With RPBE, we obtain for a single Rh adatom at a B step (with a triangular microfacet), with Al in every second site of its edge, of Rh(111) (remark: the adatom is metastable, as it's lower once it enters or rearranges the surface; the added element's arrangement is assumed) a step-foot site energy referenced to the terrace of -0.834 eV.
Calculations on a lone Mo adatom at a square-microfaceted A step on Cu(111) with r²SCAN+rVV10 (remark: the adatom is metastable, as it's lower once it enters or rearranges the surface) yield a step-foot site energy referenced to the terrace of -0.782 eV.
Calculations on a single adsorbed Ru atom at a B step on Ru(0001) with a triangular microfacet and an ordered Ti in every third edge site with r²SCAN+rVV10 (remark: the adatom is metastable, as it's lower once it enters or rearranges the surface; the program warned about an electronic state; functionals disagree on its spin; the slab's magnetism may be an artefact; the added element's arrangement is assumed) yield a step-foot site energy referenced to the terrace of -0.644 eV.
With RPBE, we obtain for an isolated Ir adatom at an Cu-alloyed A-type step edge on Ir(111) (Cu in alternate edge sites) (remark: the added element's arrangement is assumed) a step-foot site energy referenced to the terrace of -1.030 eV.